We ran r²SCAN with semicore states on a Zn atom (bonded to 4 O at 1.87 to 2.10 Å) in a-InGaZnO4 at a low density of 5.24 g/cm³ (melt-quench model no. 7, without defects) (remark: such values missed their lab check; a learned potential made the glass) and found that its zinc-67 quadrupolar coupling C_Q is -31.2 MHz.